TiCrN2 (space group P4/mmm), (110)-oriented surface, 8.3 Å film | MACE-MPA-0 (machine-learned potential) | surface energy γ 1.0 J m⁻²
Ni2AsBi (space group P-6m2), (11-20)-oriented surface, 7.6 Å film | PBE+rVV10L (remark: doubtful: it includes the strain energy of another functional's geometry) | surface energy γ 1.0 J m⁻²
SnGeSeTe (space group R3m), (11-20) surface, 6.4 Å film | PBE | surface energy γ 0.3 J m⁻²
HfWO4 (space group Cmmm), (010)-oriented surface, 6.9 Å film | PET-OMAD-S (machine-learned potential) | surface energy γ 1.0 J m⁻²
wurtzite BeSe (space group P63mc), (11-20) surface, 11.0 Å film | PBE | surface energy γ 0.4 J m⁻²
Fe2Co5 (space group C2/m), (100) surface, 4.1 Å film | PBEsol | surface energy γ 2.7 J m⁻²
InVC2 (space group R3m), (11-20)-oriented surface, 10.2 Å film | PBEsol | surface energy γ 1.6 J m⁻²
ordered LiCl0.75Br0.25 (space group R-3m), (11-20)-oriented surface, 7.4 Å film | PBE | surface energy γ 0.2 J m⁻²
MgSiP2 (magnesium silicon phosphide) (space group Pna21), (010)-oriented surface, 12.1 Å film | PBEsol | surface energy γ 0.7 J m⁻²
SnSiC2 (space group R3m), (11-20) surface, 10.0 Å film | PET-OMat-S (machine-learned potential) | surface energy γ 1.7 J m⁻²
ordered In0.4Ga0.6As (space group R3m), (11-20)-oriented surface, 6.2 Å film | r2SCAN+D3(BJ) (remark: doubtful: it includes the strain energy of another functional's geometry) | surface energy γ 0.8 J m⁻²
ordered Hf0.2Ti0.8N (space group I4/m), (001)-oriented surface, 4.3 Å film | PBE | surface energy γ 1.3 J m⁻²
Al2NP (space group P3m1), (11-20) surface, 8.7 Å film | PBE | surface energy γ 0.3 J m⁻²
TiTaC2 (space group R-3m), (11-20)-oriented surface, 4.6 Å film | MACE-MPA-0 (machine-learned potential) | surface energy γ 3.2 J m⁻²
NbReGe4 (space group C2/m), (100)-oriented surface, 16.5 Å film | MACE-MPA-0 (machine-learned potential) | surface energy γ 0.9 J m⁻²
CeMn2Ge2 (space group I4/mmm), (100) surface, 7.9 Å film | PBEsol (remark: doubtful) | surface energy γ 1.8 J m⁻²